Calculated properties

| crystal | space group | system | theory | calculated E_gap [eV] | lab value |
|---|---|---|---|---|---|
| ZnPdLa2As2O2 | P-4m2 | biaxially strained by +1.6% in the (110) plane | DFT-HSE06 | 0.00 | - |
| AuNiRhTa | I-4m2 | - | HSE12s | 0.00 | - |
| ZnAg2GeS4 | Pc | - | DFT-HSE06 | 2.30 | ZnAg2GeS4 (phase not stated): band gap 2.5 eV (powder) |
| BeRbAs | P-6m2 | - | MS2 | 1.30 | - |